Simulation summary

r2SCAN+rVV10 predicts that an individual In adatom at the Al(111) B-step with triangular microfacets has a d_NN(Al) at the step foot of 2.94 Å and a Hirshfeld spin moment, absolute value, at the step's foot of 0.00 Bohr magnetons.